Simulation summary

formula	space group	functional	result
orthorhombic Co1 Fe1 Pt1 Ta1	Pmmm, #47	DFT-r2SCAN	G-modulus 131 GPa; Young's modulus 333 GPa; Poisson's ratio (μ) 0.27; calculated density 15.2 g/cc; bulk modulus (K) 239 GPa; universal anisotropic index 0.56
monoclinic Ba1 Mo1 N3	C2/m, #12	DFT-r2SCAN	absolute value of the nuclear quadrupole coupling constant of molybdenum 5.75 MHz; highest NQR transition frequency for Mo 1.60 MHz
triclinic C8H5NO2	P-1, #2	DFT-HSE06	calculated smallest direct gap 3.12 eV; calculated band gap including spin-orbit coupling 3.09 eV
monoclinic C1 Hf4 Te5	C2/m, #12	DFT-r2SCAN	reflectance dip wavelength 390 nm; dip reflectivity R_dip 33 %